When CaIrCuGe2 [I-4m2] is calculated with DFT-r2SCAN, the Vzz at the Ir nucleus is -12.1 ×10²¹ V/m² and the (Vxx − Vyy)/Vzz at the Ir site is 0.00.
We ran DFT-r2SCAN on CaPt2Al2 [I4/mmm] and found that its Vzz at the Pt nucleus is -17.8 ×10²¹ V/m² and its (Vxx − Vyy)/Vzz at the Pt site is 0.00.
We ran DFT-r2SCAN on the 197Au Mössbauer spectrum of In2Au2Y3 [No. 65] and found that its electric quadrupole splitting at the gold nucleus is 4.04 mm/s, its Vzz at the Au nucleus is 37.6 ×10²¹ V/m² and its (Vxx − Vyy)/Vzz at the Au site is 0.26.
When Nb4LaS8 [No. 12] is calculated with DFT-r2SCAN, the net spin moment is 0.0 Bohr magnetons per atom.
We ran DFT-HSE06 on N on O's site in BaLa2O4 [Fd-3m] and found that its acceptor ionization energy (0/1−) is 2.29 eV and its (0/1−) defect level below the bottom of the conduction band is 2.55 eV.
We ran r2SCAN+rVV10 on C2/c Ta2O5(100) on Cmc21 Si2N2O(100) and found that its separation work is 2.67 J m⁻² and its dipole potential step across the interface is -0.06 eV.
We ran DFT-r2SCAN on Al6Au3Y2 [No. 189] and found that its average net Bader charge per Au atom is -3.48 e.
We ran DFT-r2SCAN on the 197Au Mössbauer spectrum of Au2La6CN [No. 14] and found that its electric quadrupole splitting at the gold nucleus is 0.66 mm/s, its Vzz at the Au nucleus is 6.20 ×10²¹ V/m² and its (Vxx − Vyy)/Vzz at the Au site is 0.17.